Calculated properties

With HSE06 on r2SCAN geometries, we obtain for the O atom (of those within 4 Å) whose 1s level changes most at an O vacancy (charge 0) in amorphous In-Ga-Zn oxide (In:Ga:Zn = 3:1:1) (remark: such values missed their lab check; a learned potential made the glass; some sites may ionize in a larger cell; some sites aren't minima in HSE06; some sites include a lasting rearrangement of the glass) a 31-site mean of the magnitude of C_Q = eQV_zz/h for O-17 of 3.76 MHz, a smallest magnitude of C_Q = e²qQ/h for ¹⁷O among 31 sites of 1.17 MHz, a maximum magnitude of the ¹⁷O quadrupolar coupling constant C_Q over 31 sites of 6.80 MHz, a ¹⁷O NQCC (C_Q) magnitude scatter (1σ, N = 31 sites) of 1.61 MHz, a site-averaged magnitude of C_Q for ¹⁷O coordinated to 2 In and 1 Ga (3 sites) of 4.80 MHz and a mean abs(C_Q) of ¹⁷O over 3 sites coordinated by 2 In, 1 Ga and 1 Zn of 3.36 MHz.
With rev-vdW-DF2, we obtain for an ordered monolayer of the carboxylic acid C12H22O2 (R-COOH → RCOO* + ½ H2, R = undec-10-enyl) on bare Cu(100) (3.94 molecules per nm², 1 per cell) (remark: this kind of calculation missed its lab check; such tilts were far too large) a chain tilt angle from the surface normal of 49 °.
With r2SCAN, we obtain for an O atom (bonded to 2 In and 1 Ga; 2.95 Å from the defect) at an O vacancy (charge +2; the missing O was bonded to 3 In and 1 Ga; nearest metals In at 2.3 Å, Ga at 2.4 Å, In at 2.6 Å, In at 2.8 Å and In at 3.8 Å) in a-InGaO (In:Ga = 1:1) (remark: not checked against measurements; a learned potential made the glass; without the cell's charged background, about 0.2 eV higher per unit of positive charge; with the core hole its sign may differ) an O 1s binding energy shift in the initial-state approximation, relative to the O mean in the pristine film of 0.42 eV and an initial-state O 1s core-level binding energy shift relative to the same atom in the defect-free structure of 0.28 eV.
With rev-vdW-DF2, we obtain for Rh(hfac)(CO)2 adsorbed on Rh(111) precovered with 7.6 O per nm² (1.57 nm² cell, hfac: hexafluoroacetylacetonate) (remark: the layer rearranges into a higher form than its reference, and a lower one may exist; the layer has a lower arrangement that the search missed; the search may have missed a lower arrangement of the layer) a net Bader charge of the adsorbate of -0.11 e, an adsorption-induced work function shift Δφ of -0.15 eV and a highest harmonic vibrational frequency of the adsorbate of 3141 cm^-1.
With r2SCAN + defect scattering theory, we obtain for a V$_\text{Zr}$-N$_\text{i}$ pair in ZrAl (Cmcm) (remark: not checked against measurements; only metastable, as the same atoms are lower as a pair) an average residual resistivity per at.% over crystal directions, dilute limit of 52.3 μΩ cm per at.%, an a-axis residual resistivity per atomic percent in the dilute limit of 22.8 μΩ cm per at.%, a specific residual resistivity along the b axis (dilute limit) of 75.6 μΩ cm per at.% and a dilute-limit defect resistivity per at.% for current along c of 58.6 μΩ cm per at.%.
Calculations on He bound to the O vacancy in ruthenium(IV) oxide (RuO$_{2}$) (P4$_{2}$/mnm) (He adjacent to 3 Ru and 1 O) with r2SCAN (remark: not checked against measurements; run without spin, though r2SCAN would give the crystal moments) yield a binding energy of interstitial helium to the vacancy excluding ZPE (positive for attraction) of 1.48 eV.
With a mean-field microkinetic model on optB88-vdW//rev-vdW-DF2 (worse than guessing on published processes), we obtain for thermal ALD of TiSi on Si-terminated TiSi(210) (axes b < c < a) from TiCpCl3, then SiH2I2 (doses: 10 Pa for 2 s then 100 Pa for 10 s, with 5 s purges) (remark: this model missed its lab check; the model has no sink for the precursor's carbon, so any that stays limits growth; some by-products' volatility is assumed; no growth of TiSi, with solid SiC favoured; that may be false, as this functional puts deposition too far uphill; the cycles swing, perhaps falsely, and their mean is taken) a net GPC (Si, 400 °C) of 0.092 atoms/nm² and a net GPC (Ti, 400 °C) of 0.046 atoms/nm².
Calculations on TS1 (Cd(OH)(H$_{2}$O)$_{2}$-SeH + HBr, Cd–Se cleavage, CdSe cluster model, aq.) (3 further explicit waters, etchant at 1 mol/L, its parts already together, a path on which the metal first binds the new group; at this point: Cd-Br forms) with ωB97M-V/SMD//B3LYP-D4 yield a Wiberg bond index (WBI) for the Cd-Se bond to the departing group of 0.39, an IAO partial charge of the central Cd of 1.46 e, a charge of the departing Se atom in the intrinsic atomic orbital basis of -0.73 e and a Wiberg bond order (WBO) of the forming cadmium–bromine bond of 0.07.
With r2SCAN, we obtain for H interstitial near the amorphous ZrO$_{2}$/amorphous Al$_{2}$O$_{3}$ interface (d = 4.2 Å from interface 2 into a-ZrO$_{2}$, bonding: 1 O (q = +1), 2 Zr (q = -2)) (remark: one site in one model; a metastable level in HSE06; the H stays a proton, with its electrons on the stack's own atoms; the same calculation in HSE06 missed its lab check) an E$_{t}$ − E$_{v}$ (0/-1), a-ZrO$_{2}$ of 1.82 eV.
Calculations on a Si$_\text{Ga}$-Mn$_\text{Ga}$ pair in wurtzite gallium(III) nitride (charge +1, spin 2, about Cs symmetry, nucleus: Mn with 4 N at 1.94 to 2.09 Å, part of the defect and with the most spin) with DD-PBE0 on HSE06 geometries yield a Voronoi spin population of the atom of 3.782 electrons.
Calculations on substitutional Hf at the Mo site 4.6 Å below the Mo/Si-terminated (110) surface of tetragonal MoSi$_{2}$ with BEEF-vdW on rescaled rev-vdW-DF2 geometries (remark: the same calculation in rev-vdW-DF2 missed its lab check on pure metals) yield a formation energy of substitutional Hf on the Mo site (referenced to the elemental solids) of 1.07 eV.
With TASK on r2SCAN+rVV10 geometries, we obtain for a shorted FeCAP made of (001)-oriented Pca21 ZrO$_{2}$ and Pt(111) electrodes (monodomain ferroelectric 8 cation layers thick, fcc Pt strained to be commensurate with it, sharp interfaces, zero of polarization at cubic fluorite) (remark: not checked against measurements; the electrode is strained by up to 5.3%; an electrode reconstructed) an out-of-plane electric field E$_{film}$ (negative if opposed to the polarization P) of 2.4 MV/cm.